ScZn$_{2}$BiO$_{6}$ [No. 146], substitutional Cu impurity at the Zn site (site 2 of 2), substitution level 1/8 by vdW-DF-cx (remark: doubtful: it includes the strain energy of another functional's geometry) => substitution energy E$_{sub}$ 2.61 eV
Nb$_{5}$Si$_{3}$ [No. 69], substitutional Y impurity at the Nb site (site 3 of 3), substitution level 1/20 by HSE (remark: doubtful: it includes the strain energy of another functional's geometry) => substitution energy E$_{sub}$ 0.96 eV
Cu$_{3}$Nb$_{2}$O$_{8}$ [No. 2], substitutional Ti impurity at the Nb site, substitution level 1/4 by r²SCAN (remark: not the ground state) => substitution energy E$_{sub}$ 0.54 eV
monoclinic Ba$_{2}$BiSbO$_{6}$, substitutional Hf impurity at the Bi site, substitution level 1/4 by r2SCAN+rVV10 => substitution energy E$_{sub}$ -5.66 eV
Sr$_{2}$MgAu$_{4}$In$_{3}$ [No. 21], substitutional Pt impurity at the Au site (site 1 of 3), substitution level 1/12 by SevenNet-l3i5 (machine-learned potential) => substitution energy E$_{sub}$ -0.25 eV
LiNbO3-type ZnGeO$_{3}$ [No. 161], substitutional In impurity at the Zn site, substitution level 1/8 by vdW-DF2 (remark: doubtful) => substitution energy E$_{sub}$ 0.52 eV
AgHg2AlTe4 [I-42m], Au substituting for Hg, 1 in 8 by r2SCAN+D4 (remark: doubtful: it includes the strain energy of another functional's geometry) => substitution energy E$_{sub}$ 0.77 eV
CaC$_{6}$ [No. 194], substitutional La impurity at the Ca site, substitution level 1/8 by PET-MAD-S 1.6 (machine-learned potential) => substitution energy E$_{sub}$ 1.04 eV
Pd$_{5}$Si [No. 63], substitutional Pb impurity at the Si site, substitution level 1/6 by mBEEF (remark: doubtful: it includes the strain energy of another functional's geometry) => substitution energy E$_{sub}$ 2.39 eV
HfZrV$_{4}$ [No. 216], substitutional W impurity at the Hf site, substitution level 1/4 by GGA-PBEsol => substitution energy E$_{sub}$ -0.13 eV
Nb5Se4 [I4/m], Cl substituting for Se, 1 in 12 by PET-OMat-S (machine-learned potential) => substitution energy E$_{sub}$ 0.99 eV
LaCN2F [Cmcm], Ti substituting for La, 1 in 6 by LDA (remark: doubtful: it includes the strain energy of another functional's geometry) => substitution energy E$_{sub}$ 4.47 eV